Simulation summary

[HSE06] HfO2 in Pca2_1, Ti-H pair (Ti(Hf)–H(i)) (remark: some electrons of Ti_Hf–H_i(-6) may be the host's own; Ti_Hf–H_i(-6) may not be converged): metastable transition level above valence band (-5/-6) = 5.78 eV, metastable transition level below conduction band (-5/-6) = 0.30 eV